double perovskite Y₂CoRuO₆ | r²SCAN+U | zz component of the Ru electric-field-gradient tensor in its principal axis system: 13.1 ×10²¹ V/m² | asymmetry parameter η of the Ru EFG tensor: 0.31 | absolute value of the nuclear quadrupole coupling constant of ruthenium: 146 MHz | highest ν_NQR(Ru): 43.0 MHz
Mn₂Cu₄InSn (R3̄m) | r²SCAN | magnetization: 0.80 T | spin polarization at EF: -9 %
Mg₂In₃Ga₄ (P1̄) | r²SCAN | zz component of the Mg electric-field-gradient tensor in its principal axis system: 1.23 ×10²¹ V/m² | asymmetry parameter η of the Mg EFG tensor: 0.99 | absolute value of the nuclear quadrupole coupling constant of magnesium: 5.93 MHz | highest ν_NQR(Mg): 1.57 MHz
ZnAl₂Te₄ (Fd3̄m) | HSE06 | calculated band gap: 1.2 eV
KCr₂Cl₆ (P3̄1m) | r²SCAN+U+rVV10 | absolute value of the nuclear quadrupole coupling constant of chromium: 19.4 MHz | highest ν_NQR(Cr): 9.70 MHz | zz component of the Cl electric-field-gradient tensor in its principal axis system: 11.7 ×10²¹ V/m² | asymmetry parameter η of the Cl EFG tensor: 0.63 | absolute value of the nuclear quadrupole coupling constant of chlorine: 23.0 MHz | highest ν_NQR(Cl): 12.3 MHz
YScB₄ (Immm) | r²SCAN | unscreened Drude ħω_p: 5.18 eV | minimum unscreened plasma energy over polarizations: 4.80 eV | lowest plasmon frequency: 1.34 eV | width of the transparency window above the plasmon: 0.00 eV | total solar absorptance of an opaque surface: 53 % | luminous transmittance T_lum for a 10 nm thin film: 41 %
Fe5Co3 (Cmmm) | r²SCAN | relative change in magnetic moment per unit volumetric strain, (dM/M)/(dV/V): 0.39 | bulk modulus: 202 GPa
MnPd4Sn (C2/m) | r²SCAN | Mn-3d N(EF) per eV per Mn atom: 0.22 | Pd-4d N(EF) per eV per Pd atom: 0.21 | Sn-5s N(EF) per eV per Sn atom: 0.080 | Sn-5p N(EF) per eV per Sn atom: 0.40
Na₃Mn₂PuO₆ (C2/m) | r²SCAN+U | ΔHf: -2.3 eV per atom
Tl(SO₄)(OH) (P1) | r²SCAN shifted to the HSE06 gap | refractive index for 589 nm light polarised at an angle of 27° to the a-axis: 1.81 | refractive index at 589 nm in a direction 27° from the b axis: 1.83 | RI at 589 nm (38° from the c axis): 1.86
V₂Pd₃Pt (Pmm2) | r²SCAN | ΔHf: -0.4 eV per atom
CrU₂S₆ (P2₁/c) | r²SCAN | zz component of the Cr electric-field-gradient tensor in its principal axis system: 2.37 ×10²¹ V/m² | asymmetry parameter η of the Cr EFG tensor: 0.35 | absolute value of the nuclear quadrupole coupling constant of chromium: 8.60 MHz | highest ν_NQR(Cr): 4.39 MHz